Simulation summary

At the an independent-particle absorption spectrum (r²SCAN, shifted to G0W0's gap) level, C11H9O10 (space group P-3) (gap: G0W0, wavelength: 589, thickness: 500) shows a theoretical optical absorption edge minus bandgap of 1.46 eV, an index of refraction at 589 nm of 1.45 and an optical birefringence at 589 nm of 0.051.